First-principles data

dried a-SiO2 slab with a free OH coverage of 1.4 nm⁻² and strained Si exposed at the surface, N atom (bonded to 2 H and C, and to Si of the surface) of intact adsorbed BuNH2, at a coverage of 0.69/nm² by r2SCAN+rVV10 (remark: one small patch, and a learned potential made the glass; the surface is metastable, as it has a lower form) -> bond length N-H 1.02 Å, bond length N-C 1.50 Å, bond length N-Si (to the surface) 1.89 Å, height above the adsorbate-free surface's top heavy atom 0.2 Å
amorphous Si3N4 with 4.3 NH2 and 4.3 NH per nm², surface N atom (bonded to H and Si, and to Hf of the adsorbate; 0.9 Å below the adsorbate-free surface's top heavy atom) beside the adsorbed product of the step N-H* + HfCl4 → N-HfCl3* + HCl, coverage 0.86 per nm² by r2SCAN+rVV10 (remark: one small patch, and a learned potential made the glass; the surface is metastable, as it has a lower form; the product may have lower forms) -> bond length N-H 1.01 Å, bond length N-Si 1.70 Å, bond length N-Hf (to the adsorbate) 2.04 Å